beta-Ga2O3, zinc-indium pair (Zn_Ga–In_Ga), charge 0, spin 1/2, on the Ga site with 4 O at a mean 1.84 Å and the Ga site with 6 O at a mean 2.00 Å, about Cs symmetry, nucleus: Ga with 6 O at 1.92 to 2.08 Å, 2.05 Å from the atom with the most spin, mean of 2 alike | PBEsol on HSE06 geometries (remark: the isotropic part lacks core polarization) | ⁶⁹Ga isotropic hyperfine coupling -49.1 MHz | ⁶⁹Ga anisotropic hyperfine parameter b (A∥ = a + 2b) -0.62 MHz
zinc-blende GaAs, osmium on the gallium site, charge 0, spin 1/2, about C3v symmetry, nucleus: Ga with 4 As at 2.45 to 2.46 Å, 4.09 Å from the atom with the most spin, mean of 3 alike | DD-PBE0 on HSE06 geometries (remark: sensitive to the k-mesh; the isotropic part lacks core polarization) | ⁶⁹Ga isotropic hyperfine coupling 245 MHz | ⁶⁹Ga anisotropic hyperfine parameter b (A∥ = a + 2b) 7.37 MHz
wurtzite GaN [P63mc], Be on Ga's site next to Fe on Ga's site, charge -1, spin 5/2, about C1 symmetry, nucleus: Ga with 4 N at 1.94 to 1.96 Å, 3.24 Å from the atom with the most spin | r2SCAN on HSE06 geometries (remark: the isotropic part lacks core polarization; in a test radical the isotropic part was over 25% off the all-electron value) | ⁶⁹Ga isotropic hyperfine coupling 8.03 MHz | ⁶⁹Ga anisotropic hyperfine parameter b (A∥ = a + 2b) 0.91 MHz
zinc-blende GaP [F-43m], Os on Ga's site, charge 0, spin 1/2, about C3v symmetry, nucleus: Ga with 4 P at 2.36 to 2.37 Å, 3.93 Å from the atom with the most spin, mean of 3 alike | r2SCAN on HSE06 geometries (remark: the isotropic part lacks core polarization; in a test radical the isotropic part was over 25% off the all-electron value) | ⁶⁹Ga isotropic hyperfine coupling 209 MHz | ⁶⁹Ga anisotropic hyperfine parameter b (A∥ = a + 2b) 9.69 MHz